DFT results

Crystal & Symmetry & Method & Result \\
\hline
Mg2Pt5Sn & Pbam & DFT-r2SCAN & NN Mg–Pt separation 2.69 Å; NN Pt–Sn separation 2.71 Å \\
TaFe$_4$ & I4/m & DFT-r2SCAN & interband part of Im ε(ω) at a photon energy of 0.5 eV 44; interband part of Im ε(ω) at a photon energy of 0.75 eV 37; interband part of Im ε(ω) at a photon energy of 1 eV 33; interband part of Im ε(ω) at a photon energy of 1.25 eV 26; interband part of Im ε(ω) at a photon energy of 1.5 eV 24; interband part of Im ε(ω) at a photon energy of 2 eV 23 \\